Simulation summary

According to vdW-DF-cx, a (10-10)-oriented surface of Hf3C2N (P-3m1) (d_slab = 8.4 Å) has a WF of 4.09 eV.
According to vdW-DF-cx, In substituting for Ti in TiMo2Si2C5 (R3m) (1 in 4) has a density of states N(E) averaged over approximately E_F ± 0.4 eV of 0.372 states/eV per atom.
At the DFT (r2SCAN) level, a (110)-oriented surface of Al2Fe3B2 (Cmmm) (d_slab = 8.5 Å) (remark: doubtful) shows a WF of 4.78 eV.
According to PET-OMAD-S+D3(BJ) (machine-learned potential), a neutral vacant Se site (site 3 of 4) in TiHf3Se8 (P-3m1) (pure-element reservoirs, 36-atom supercell) has an E_form of 2.36 eV.
According to hybrid DFT (HSE06), Au2KRbS2 (Amm2) has a theoretical maximum gap around the Fermi energy of 2.967 eV and a theoretical E_gap (HOMO-LUMO) of 2.967 eV.
According to TM, a neutral vacant B site in MnTaB4 (P6/mmm) (48-site supercell) (remark: doubtful) has a cell spin magnetic moment of 0.400 μB.
According to hybrid DFT (HSE06), a (010)-oriented surface of NiMnLa2O6 (P21/c) (d_slab = 8.1 Å) has an ionization potential of 6.44 eV.
At the WC level, the (100) surface of Si3Ge2Sn (I-4m2) (6.0 Å film, hydrogen-capped) shows an ionization potential of 4.39 eV.
According to DFT (PBEsol), Sb substituting for Nb (site 3 of 4) in Nb4Ta3CN6 (I4mm) (12.5% Sb-doped) has a density of states N(E) averaged over approximately E_F ± 0.4 eV of 0.408 states/eV per atom.
According to r²SCAN+D3(BJ), a two-dimensional (2D) nanosheet of In2SeS (Pmn21) (number of layers: 3) has an ionization potential of 5.96 eV.
At the hybrid DFT (HSE06) level, SnCd3S2Te2 (Pmm2) shows a density of states N(E) averaged over approximately E_F ± 0.4 eV of 0.105 states/eV per atom.
According to DFT (r2SCAN), neutral antisite Pd on the Sb sublattice in PdTi8Si2Sb4 (C2) (30-site supercell) has a density of states N(E) averaged over approximately E_F ± 0.4 eV of 0.922 states/eV per atom.
According to hybrid DFT (HSE06), the (001) surface of BaMgS2 (Pnma) (20.7 Å film) has a surface energy γ of 0.57 J/m².
At the DFT (r2SCAN) level, Si substituting for Al (next to 2 Al) in Al3CuY3 (P-1) (1 out of 12) shows a density of states N(E) averaged over approximately E_F ± 0.4 eV of 0.705 states/eV per atom.
At the DFT (r2SCAN) level, the (010) surface of V3C (Pnma) (9.8 Å film) shows a surface energy γ of 3.23 J/m².
At the hybrid DFT (HSE06) level, SnCdZn5O8 (Immm) shows an average distance d_avg from Zn to the 6 nearest atoms of 2.185 Å.
At the DFT (r2SCAN) level, neutral antisite Rh on the Ti sublattice in InCoRhTi (I-4m2) (pure-element reservoirs, 32-atom supercell) shows an E_form of 2.02 eV.
At the r²SCAN+D4+SOC level, a neutral vacant Zn site (next to 4 Ag, 3 Al and 5 Zn) in Al2Zn3Ag2 (C2/m) (28-site supercell) shows a density of states N(E) averaged over approximately E_F ± 0.4 eV of 0.304 states/eV per atom.
At the DFT (PBEsol) level, ZnLaCa (I4mm) shows a Debye temperature derived from elastic moduli of 229.6 K.
At the DFT (PBEsol) level, the (100) surface of Mg2Au2Ag3 (C2/m) (8.8 Å film) shows a WF of 3.59 eV.
According to HSE12s, a (11-20)-oriented surface of PdCo (P-6m2) (d_slab = 4.0 Å) has a theoretical band gap E_g of 0.00 eV. Experiment gives bulk Pd0.5Co0.5 (alloy) a band gap of 0 eV (metallic, no gap).
According to r²SCAN+D3(BJ)-ATM, zeta′-SnAu5 has a density of states N(E) averaged over approximately E_F ± 0.4 eV of 0.270 states/eV per atom.
According to DFT (r2SCAN), a neutral vacant C site (site 2 of 2) in ZrHf6C3N4 (C2/m) (42-site supercell) has a density of states N(E) averaged over approximately E_F ± 0.4 eV of 0.231 states/eV per atom.
According to v2-sregTM, a (10-10)-oriented film of La2Mg6Ge3 (roughly 7 angstroms thick, using the ordered phase's crystallographic axes) has a WF of 3.78 eV.